Simulation summary

1. Zn2SSe(11-20) surface [P3m1, no. 156], 9.6 Å slab: BLYP+D3 electron affinity 3.0 eV
2. CdPb [R-3m, no. 166]: PBEsol volume 26 Å³ per atom
3. Ge2SiC [P3m1], (11-20) surface, 5.4 Å film: RPBE work function 4.9 eV
4. Fe2CoPd [P4/mmm, no. 123]: PBEsol net magnetic moment 1.9 μB per atom